First-principles data

crystal	symmetry	system	theory	d_NN(Zn), bulk, q = -1 [Å]	Löwdin partial charge of Zn in the bulk for the -1 charge state [e]
gallium arsenide GaAs	#216	Ga-site Zn at a perfect (undissociated) screw dislocation, Burgers vector 1/2⟨110⟩, line along ⟨110⟩, core structure: glide set, reconstructed with a double period, one defect per 16.0 Å of line	DFT (r2SCAN)	2.43	1.26